Computed values

formula & symmetry & case & theory & remark & M$_{tot}$ per cell [μB] & largest local spin magnetic moment μ$_{spin}$ [μB] \\
\hline
rutile-type silicon(IV) oxide & - & neutral missing Si atom (V$_\text{Si}$), 24-atom supercell & r2SCAN meta-GGA & doubtful: the moment doesn't fit the electron count, so bands are partly filled on this k-mesh & 3.656 & 0.497 \\
Al$_{4}$Se$_{3}$S & P3m1 & neutral missing Al atom (V$_\text{Al}$) (site 2 of 4), 32-atom supercell & DFT-LDA & doubtful: the moment doesn't fit the electron count, so bands are partly filled on this k-mesh & 0.555 & 0.029 \\
indium(II) selenide (InSe) & - & Si atom occupying an In lattice site (Si$_\text{In}$) in a sheet, site fraction 1/18 & DFT (PBE) & doubtful & 0.494 & 0.029 \\
Mg$_{2}$SnSiN$_{4}$ & C2 & Al atom occupying a Sn lattice site (Al$_\text{Sn}$), site fraction 1/4 & DFT (PBE) & - & 0.999 & 0.133 \\
yttrium(III) fluoride (YF$_{3}$) & Pnma & Ti atom occupying an Y lattice site (Ti$_\text{Y}$), Ti doping level: 12.5% & BLYP & - & 1 & 0.920 \\
ZnCo$_{2}$S$_{4}$ (zinc cobalt sulfide) & I4$_{1}$/amd & P atom occupying a S lattice site (P$_\text{S}$), site fraction 1/16 & RPBE & doubtful: the moment doesn't fit the electron count, so bands are partly filled on this k-mesh & 0.655 & 0.088 \\
GaTeCl & - & Si substituting for Ga in a sheet, 1 in 12 & r²SCAN+D3(BJ)-ATM & - & 1 & 0.133 \\
SrCu$_{2}$O$_{2}$ (strontium copper oxide) & I4$_{1}$/amd & F atom occupying an O lattice site (F$_\text{O}$), F doping level: 12.5% & DFT (PBE) & - & 0.931 & 0.130 \\
Y$_{4}$AsO$_{4}$Cl & P2/m & N atom occupying an O lattice site (N$_\text{O}$) (site 1 of 2), N doping level: 12.5% & r2SCAN meta-GGA & doubtful & 0.111 & 0.023 \\
Ba$_{2}$CaMoO$_{6}$ (barium calcium molybdenum oxide) & I4/m & neutral missing Mo atom (V$_\text{Mo}$), 40-atom supercell & PBE+U & - & 6.001 & 0.775 \\
gallium monoselenide (GaSe) & - & neutral missing Ga atom (V$_\text{Ga}$) in a sheet, 32-atom supercell & DFT-LDA & doubtful & 0.464 & 0.121 \\
aluminium nitride (AlN) & - & neutral missing Al atom (V$_\text{Al}$), (0001)-oriented, in-plane biaxial strain of +1%, supercell size 36 atoms & r²SCAN+D3(BJ) & - & 3 & 0.475 \\